Crystal	Functional	E_ads(O) at 1/4 ML [eV]	Adsorption energy of oxygen on increasing the coverage from 1/4 to 1/2 ML [eV]	Oxygen adsorption energy for the coverage step from 1/2 to 1 ML [eV]	out-of-plane O vibration frequency at 1/4 monolayer [cm^-1]
adsorbed oxygen on a single-layer Ni skin on Cu(111) (slab strained by +7.5%)	PET-MAD (a learned potential)	-4.26	-3.55	-2.08	411